{"formula": "thermal-mode ALD Rh on Rh(111) (precursor: RhF6, co-reactant: (CH3)3CNH2)", "case": "doses: 10 Pa for 2 s then 100 Pa for 10 s, with 5 s purges", "xc": "a mean-field microkinetic model on rev-vdW-DF2 (worse than guessing on published processes)", "remark": "this model missed its lab check; saturation is unsure, as dense layers rebuild the surface; no growth of Rh, with solid RhF3 favoured; that may be false, as this functional puts deposition too far uphill", "net Rh atom uptake per ALD cycle at 200 °C [atoms/nm²]": 0.00, "net Rh atom uptake per ALD cycle at 300 °C [atoms/nm²]": 0.00, "net Rh atom uptake per ALD cycle at 400 °C [atoms/nm²]": 0.00}
{"formula": "tetragonal (P42/nmc) Hf0.5Zr0.5O2 co-doped with Y on 12.5% and Ce on 6.25% of the cation sites, with compensating vacancies on 3.12% of the O sites", "case": "zero stress, one Hf13Zr13Y4Ce2O62 special quasirandom structure (SQS)", "xc": "r²SCAN+rVV10", "remark": "the tetragonal cell is distorted, and is tetragonal only on average; nearer to cubic than to tetragonal", "V per cation [Å^3]": 34.03}
{"formula": "single gas-phase pair of neutral Ne and I atoms", "case": "lowest potential curve found, separated-atom asymptote set to zero", "xc": "scalar-relativistic MP2", "remark": "not checked against measurements", "interaction energy at a separation of 0.5 Å [eV]": 1032.7, "interaction energy at a separation of 0.6 Å [eV]": 596.9, "interaction energy at a separation of 0.7 Å [eV]": 369.8, "interaction energy at a separation of 0.8 Å [eV]": 234.5, "interaction energy at a separation of 0.9 Å [eV]": 146.4, "interaction energy at a separation of 1 Å [eV]": 91.29}
{"formula": "cubic boron nitride", "case": "F on the N site, charge state +2, free-carrier scattering neglected, defect concentration 1 × 10²⁰ cm⁻³", "xc": "r²SCAN + T-matrix and Boltzmann transport", "remark": "this method missed its lab check on dopants that give free carriers; the defect's scattering is probably a little low", "phonon thermal conductivity at room temperature with defect-induced force-constant changes but no mass difference [W/(m K)]": 448}
{"formula": "diamond cubic elemental silicon", "case": "lattice vacancy adjacent to a substitutional Ga dopant, charge 0, spin 1/2, about Cs symmetry, nucleus: Si with 4 Si at 2.36 Å, 5.91 Å from the atom with the most spin, mean of 2 alike", "xc": "PBEsol on HSE06 geometries", "atomic spin population (Voronoi partitioning) [electrons]": 0.016}
{"formula": "CH3Cl adsorbed on RhSi(011) (MnP type, b < a < c setting) with Si termination", "xc": "detailed balance with unit sticking on rev-vdW-DF2", "remark": "this method missed its lab check on binding energies", "log10 of the desorption rate constant in s⁻¹ at 200 °C": 10.6, "log10 of the desorption rate constant in s⁻¹ at 300 °C": 11.2, "log10 of the desorption rate constant in s⁻¹ at 400 °C": 11.6}
{"formula": "second transition state in the aqueous cleavage of the Si-O bond of SiF2-O in the ring SiF2O(SiH2O) (a cluster model of strained SiO2) by OH⁻", "case": "3 further explicit waters, etchant at 1 mol/L, associative path; at this point: Si-O breaks", "xc": "B3LYP-D4/C-PCM", "length of the Si–O bond to the leaving group [Å]": 2.197, "abs(ν_imag) [1/cm]": 182}
{"formula": "amorphous InGaZnO4", "case": "O atom (bonded to 3 In and 1 Zn; 3.91 Å from the defect) at interstitial H (charge -1; as H on metal; nearest metals Ga at 1.6 Å, Zn at 1.8 Å, Zn at 2.9 Å, Zn at 3.2 Å and Zn at 3.3 Å)", "xc": "r2SCAN", "remark": "such values missed their lab check; a learned potential made the glass; the structure isn't a minimum in HSE06; usually not the lowest form at this charge", "electric quadrupole coupling constant C_Q of the O-17 nucleus [MHz]": 3.28, "asymmetry parameter of the nuclear quadrupole interaction": 0.21}
{"formula": "α-cristobalite SiO2(101) with 4.9 single silanols per nm²", "case": "reaction O-Mo(NtBu)2(NMe2)* → O-MoH(NtBu)2* + MeN=CH2 (β-hydride elimination; following O-H* + Mo(NtBu)2(NMe2)2 → O-Mo(NtBu)2(NMe2)* + HNMe2; the grafted Mo is bonded to one O of the surface), 1.63 nm² cell", "xc": "r²SCAN+rVV10", "TS distance between the Mo and H atoms that become bonded [Å]": 1.79, "R(C-H) in the transition-state geometry, bond broken [Å]": 2.09, "R(Mo-N) in the transition-state geometry, bond broken [Å]": 2.21, "lower bound on the size of the imaginary frequency along the reaction coordinate at the TS [1/cm]": 310}
{"formula": "the gas-phase dissociation In(vinyl)3 → In(vinyl)2 + C2H3", "xc": "CCSD(T)//ωB97X-D3(BJ)", "remark": "not checked against measurements", "BDE(0 K) [eV]": 3.14}
{"formula": "WI3 adsorbed on W(110)", "xc": "RPBE//rev-vdW-DF2", "remark": "the same calculation in rev-vdW-DF2 missed its lab check; a bond is so stretched that an adsorbate may be little more than its pieces; some starts fell apart, so it may be short-lived", "energy of adsorption (negative = exothermic) [eV]": -5.57, "formation energy w.r.t. W(s) + HI(g) + H2(g) [eV]": -4.19}
{"formula": "cleavage of iodine from surface-bound SiHI3, with SiHI2 and I both staying adsorbed, on TaSi2(10-12) terminated by silicon", "xc": "harmonic transition-state theory on RPBE//rev-vdW-DF2", "remark": "the surface itself rearranges", "log10 of the reverse rate coefficient in s⁻¹ per surface site at 300 °C, for unit coverages of the reacting species": 1.6}